[rev-vdW-DF2] CHNH2 adsorbate on Al-terminated γ-TiAl (110): net QTAIM charge on the adsorbate = -1.57 e, ΔΦ upon adsorption (1 adsorbate per 1.37 nm²) = -0.47 eV, highest-frequency harmonic mode of the adsorbate = 3383 cm-1
[HSE] amorphous HfO2 film on amorphous InGaZnO4, Ga atom (bonded to 5 O at 1.83 to 2.04 Å; 2.6 Å from the defect's centre; 1.0 Å into the amorphous InGaZnO4 from the interface) at interstitial H (charge +1; 0.5 Å into the amorphous HfO2 from the interface) in a stack (remark: one small model of the interface): ground-state Ga partial charge from intrinsic atomic orbitals = 1.04 e
[harmonic transition-state theory on optB88-vdW//rev-vdW-DF2] the reaction SiHOCH(CH3)2* → CH3CH(CH3)O* + SiH* on Si-terminated C54-TiSi2(111) (remark: the same calculation in rev-vdW-DF2 missed its lab check on barriers): lg(k_fwd/s⁻¹) at 200 °C = 5.3, lg(k_fwd/s⁻¹) at 300 °C = 6.5, lg(k_fwd/s⁻¹) at 400 °C = 7.3, log10 k_b (s⁻¹ per site, unit coverages) at 300 °C = 8.8
[transition-state theory on optB88-vdW//r2SCAN+rVV10 (no better than guessing on published processes)] clean W(110) vs. a-Si3N4, σ(NH2) = 4.3 nm⁻², σ(NH) = 4.3 nm⁻², initial uptake of tetrakis(dimethylamido)hafnium after the inhibitor 3-hexyne (100 Pa; a full layer wherever it stays), precursor supplied at 10 Pa (remark: r2SCAN+rVV10 missed its lab check on sticking probabilities; first steps on ideal surfaces, not a film's selectivity; one patch of a glass that a learned potential made; the slab has a lower form; this approach missed its lab check on selectivity; uptake on W(110) is rough): lg of the substrate-to-substrate uptake rate ratio, W(110) divided by Si3N4, T = 150 °C = -19.8, lg of the substrate-to-substrate uptake rate ratio, W(110) divided by Si3N4, T = 250 °C = -16.4, lg of the substrate-to-substrate uptake rate ratio, W(110) divided by Si3N4, T = 350 °C = -13.8
[rev-vdW-DF2] substitutional O at a site 2.2 Å below the Ti(0001) surface, optimized geometry has O off its nominal site (remark: this method missed its lab check on pure metals; magnetic, but relaxed without spin; a whole plane shifted sideways, so it may depend on the slab's size; metastable, as a structure with a displaced host atom lies over 1 eV lower): substitution energy ΔE_sub (O reservoir: H2O gas minus H2, Ti reservoir: solid Ti) = -1.36 eV, energy of the impurity at this site relative to the same kind of site 4.5 Å deep (negative means more stable here) = 0.07 eV
[HISS] Si vacancy near the interface of pseudomorphic Si0.5Ge0.5 on Si(001), at a depth of 2.1 Å in the Si0.5Ge0.5 from interface 1, with 2 Ge + 2 Si as nearest neighbors (remark: one site in one model; a nearby site is lower; a lower state of another sort isn't counted; the same calculation in HSE06 missed its lab check): thermodynamic charge transition level ε(0/-1) referenced to the Si0.5Ge0.5 valence band maximum = 0.46 eV
[r2SCAN+rVV10] ZrO2 in the polar orthorhombic Pca2_1 structure with Y replacing 3.12% and Ga replacing 3.12% of the cations, charge-balanced by vacancies on 1.56% of the O sites, fully relaxed Zr30YGaO63 supercell, one special quasi-random structure (remark: not checked against measurements): a-axis lattice constant = 5.262 Å, b-axis length = 5.068 Å, unit-cell dimension along the c axis = 5.095 Å
[one-shot HSE06 on r2SCAN+rVV10 orbitals and geometries] unsupported 8-cation-layer (110) slab cleaved from ferroelectric o-ZrO2 (Pca21), polar along c, peroxide formed by adding 1 O to each face of the 37 Å² cell (remark: this method missed its lab check; the k-mesh can miss a band edge): ionisation potential from the bulk valence band maximum averaged over the two faces = 7.38 eV